| Formula | Case | Theory | Remark | Isotropic HFCC of ²⁹Si [MHz] | ²⁹Si anisotropic HFCC A_aniso (A∥ = A_iso + 2A_aniso) [MHz] |
|---|---|---|---|---|---|
| diamond cubic Si | V_Si-Se_Si associate, charge -1, spin 1/2, about Cs symmetry, nucleus: Si with 4 Si at 2.36 Å, 4.05 Å from the atom with the most spin, mean of 2 alike | r2SCAN on HSE06 geometries | sensitive to the k-mesh; rough, as it's sensitive to the k-mesh; the isotropic part lacks core polarization | -15.4 | -2.12 |